DFT results

Formula	Symmetry	System	Theory	Remark	Result
hexagonal NbB2 (niobium diboride)	P6/mmm	Au substituting for B (AuB)	optB86b-vdW on r²SCAN geometries	not checked against measurements	solution energy of Au relative to bulk Au and bulk B 4.25 eV
surface reaction IrO(acac)(ads) → Ir(acac)(ads) + O(ads) on Ir(100)	-	acac: acetylacetonate	RPBE//rev-vdW-DF2	this method puts whole depositions too far uphill	reaction energy for separately adsorbed reactants and products -0.25 eV
indium zinc oxide (amorphous, 1 In per 3 Zn)	-	Zn atom (bonded to 4 O; to 3 O without the defect; 3.92 Å from the defect) at interstitial H (charge +1; as a hydroxyl; nearest metals Zn at 2.4 Å, Zn at 2.5 Å, In at 2.6 Å, In at 2.9 Å and Zn at 2.9 Å)	LAK on r²SCAN geometries	such values missed their lab check; a learned potential made the glass; includes a lasting rearrangement of the glass	electric quadrupole interaction constant C_Q(⁶⁷Zn) 30.9 MHz
diamond cubic silicon	Fd-3m	complex formed by a substitutional Pt impurity and Li at an interstitial site (Pt(Si)–Li(i)), net magnetization 1 μB (q = 0), 2 μB (q = -1)	r2SCAN	the spin is unsure	mass-weighted atomic displacement between the relaxed 0 and -1 charge states 1.43 amu^½ Å; largest atom displacement on changing charge state, 0/-1 0.09 Å
a-HfO2 with 6.7 surface OH sites per nm²	-	band of the O-H stretch of OH bonded to Hf (one mode per cell) at the reacting site before the step O-H* + MoO2Cl2 → O-MoO2Cl* + HCl, computational cell 1.2 nm² in area	PBEsol	such values missed their lab check in r2SCAN+rVV10; one small patch, and a learned potential made the glass	harmonic vibrational frequency 3747 cm⁻¹
4H-silicon carbide	-	complex formed by Mg substituting for Si and Mg substituting for Si (MgSi–MgSi), 4H polytype, charge 0, spin 2, on the hexagonal site of Si and the quasi-cubic site of Si, about C1 symmetry, nucleus: C with 3 Si at 1.84 to 1.85 Å and 1 Mg at 2.11 Å, 3.25 Å from the atom with the most spin	HSE06	a state with opposed spins is lower; the ground state is unsure	¹³C Fermi contact term a 9.82 MHz; b(¹³C) (where A∥ = a + 2b) 6.28 MHz; net spin within the atom's Voronoi cell 0.279 electrons; s contribution to the site's PAW-sphere spin magnetisation 0.011 electrons; p-projected spin magnetization within the atom's PAW sphere 0.155 electrons
MgZnO2 in space group Pmc2₁ doped to 2.6×10²¹ cm⁻³ with Si on the Zn sublattice (12.5% of sites)	-	ordered alloy, periodic neutral dopants, undoped r2SCAN lattice parameters, site sym. m, w/o SOC	LAK on r²SCAN geometries	not checked against measurements; the host is distorted throughout the cell; the valence band edge is ill-defined	Ev(doped) − Ev(undoped) for the lowest sublevel of the split edge -0.503 eV; SW of the lowest VBM sublevel 10 %; energy shift upon doping of the second-lowest component of the split valence band maximum -0.442 eV; spectral weight of the second-lowest sublevel of the split valence band edge 11 %; doping-induced shift of the third-lowest level into which the valence band edge splits -0.027 eV; spectral weight of level 3 (third-lowest in energy) of the split valence band edge 44 %
N(CH3)2-precovered (3.9 nm⁻²), Si-terminated TaSi2(10-12) with adsorbed SiHCl3	-	slab area 1.53 × 10⁻¹⁴ cm² per cell	rev-vdW-DF2	-	Bader charge on the adsorbate (net) -0.01 e; change in surface work function after adsorption 0.18 eV; upper end of the adsorbate's harmonic vibrational spectrum 2217 cm⁻¹
gallium zinc oxide (amorphous, 5 Ga per 1 Zn)	-	Ga atom (bonded to 5 O at 1.88 to 2.06 Å), defect-free, melt-quenched sample 6	r2SCAN	such values missed their lab check; a learned potential made the glass	C_Q(⁷¹Ga) -5.3 MHz; EFG asymmetry parameter η 0.79
gas-phase dissociative ionization e⁻ + Y(NH2)(NEtMe)2 → Y(NEtMe)2 + NH2⁺ + 2 e⁻	-	-	r²SCAN-D4//ωB97X-D3(BJ)	not checked against measurements	thermochemical threshold Eth(0 K) 15.05 eV
clean Ge(111)-2×2 with adatoms	-	reaction GeH3CH3(g) → GeH2CH3* + H* (dissociative adsorption; GeH2CH3 goes to the Ge rest atom and H to the Ge adatom) at an adatom and the nearest rest atom (bare Ge and bare Ge), 1.66 nm² cell	r²SCAN+rVV10	-	interatomic distance of the newly created Ge-Ge bond in the reaction product 2.43 Å; new H-Ge bond length in the product 1.55 Å
a free-standing (001) film of 6 cation layers cut from monoclinic (P21/c) Hf0.5Zr0.5O2	-	Hf and Zr in alternate planes, 2×1 cell, bare, doped with 2 N for O and 1 O vacancy per 53 Å² cell, dopants in the second cation layer at the face with the lower vacuum level before doping	r²SCAN+rVV10	not checked against measurements; the k-mesh can miss a band edge	IE at the face with the higher vacuum level in the undoped film 7.47 eV; IP at the lower-vacuum-level face (pre-doping) 7.14 eV; electron affinity on the side that had the higher vacuum level in the undoped film 3.90 eV; electron affinity at the face with the lower vacuum level before doping 3.57 eV; calculated bandgap (counting any surface states) 3.6 eV
cubic BN (boron nitride)	F-43m	antisite N on the B sublattice (NB), charge +1, C3v symmetry, atom: the defect's N, with 3 N as neighbours	RPBE at r²SCAN's lattice	-	Einstein wavenumber ν̃_E in the stiffest direction with the remaining atoms held fixed 830 cm⁻¹
hexagonal lanthana	P-3m1	Co substituting for La (CoLa), charge +2, spin 3, about Cs symmetry, nucleus: La with 7 O at 2.32 to 2.69 Å, 5.98 Å from the atom with the most spin	DD-PBE0 on HSE06 geometries	a lower, rearranged state exists	net spin within the atom's Voronoi cell 0.013 electrons
α-quartz SiO2(0001) with 9.7 geminal silanols per nm²	-	band of the antisymmetric Hf-Cl stretch of Cl bonded to Hf (2 modes per cell) at the reacting site after the step O-H* + HfCl4 → O-HfCl3* + HCl, 1.4 nm² cell	r²SCAN+rVV10	not checked against measurements; the product may have lower forms; less sure, as it couples to atoms that were held	integrated IR absorption intensity per cell, polarised along the surface normal 19 km/mol
O at the Σ9 (114)[1-10] symmetric tilt grain boundary in fcc Rh	-	interstitial, 0.82 solute atoms per nm²	r²SCAN + Landauer transport	this method missed its lab check on pure metals' clean boundaries; may not be converged	solute-induced increase in specific grain boundary resistance 0.057 fΩ m²; resistance-area product 0.467 fΩ m²; average reflection probability R 52.6 %; Landauer conductance per unit area 1.126 ×10¹⁵ S/m²